Simulation summary

w-aluminium nitride, yttrium incorporated on the aluminum sublattice paired with yttrium incorporated on the aluminum sublattice, charge -1, spin 1/2, about Cs symmetry, nucleus: Al with 4 N at 1.87 to 1.90 Å, 5.33 Å from the atom with the most spin
functional: DD-PBE0 on HSE06 geometries
quadrupole coupling constant C_Q(²⁷Al): 2.41 MHz
site spin magnetisation (Voronoi-cell integration): 0.009 electrons